V₂Ga₅ [P4/mbm] (gap: HSE06, wavelength: 365, period: 100, width: 30, height: 150) was studied in r²SCAN, with independent particles, where its film n at 365 nm equals 3.24 and its film extinction coefficient at 365 nm equals 2.97. inverse trirutile Mn₂TeO₆ [P4₂/mnm] was studied in r²SCAN with the gap of HSE06, with independent particles, where its film n at 365 nm equals 1.86. Within r²SCAN with the gap of G0W0@r²SCAN, with independent particles, tetragonal PdS (gap: G0W0, wavelength: 365, period: 100, width: 30, height: 150) is found to have a film n at 365 nm of 3.06 and a film extinction coefficient at 365 nm of 2.44. Mo₂As₃P [Cm] (gap: HSE06, wavelength: 365, period: 100, width: 30, height: 150) was studied in PBEsol, with independent particles, where its film n at 365 nm equals 4.47 and its film extinction coefficient at 365 nm equals 2.84. V₄O₇F₅ [P1] (gap: G0W0, wavelength: 365, period: 100, width: 30, height: 150) was studied in r²SCAN+U with the gap of VASP's G0W0@r²SCAN, with independent particles, where its film n at 365 nm equals 2.43 and its film extinction coefficient at 365 nm equals 0.18. Mg₂Hg [Pnma] (gap: HSE06, wavelength: 365, period: 100, width: 30, height: 150) was studied in PBEsol, with independent particles, where its film n at 365 nm equals 0.60 and its film extinction coefficient at 365 nm equals 3.38. TaRuSb [F-43m] (gap: HSE06, wavelength: 365, period: 100, width: 30, height: 50) was studied in r²SCAN with the gap of HSE06, with independent particles, where its film n at 365 nm equals 4.31 and its film extinction coefficient at 365 nm equals 2.78. Within PBEsol, with independent particles, Y4BS3 [Cmmm] (gap: HSE06, wavelength: 365, period: 100, width: 30, height: 150) is found to have a film n at 365 nm of 2.28 and a film extinction coefficient at 365 nm of 1.03. Zn2Sn2Sb3As [C2] (gap: HSE06, wavelength: 365, period: 100, width: 30, height: 220) was studied in r²SCAN with the gap of HSE06, with independent particles, where its film n at 365 nm equals 3.78 and its film extinction coefficient at 365 nm equals 2.07. MgZnSn₂As₄ [I4̄] (gap: own, wavelength: 365, period: 100, width: 30, height: 150) was studied in r²SCAN+rVV10, with independent particles, where its film n at 365 nm equals 3.61 and its film extinction coefficient at 365 nm equals 1.47.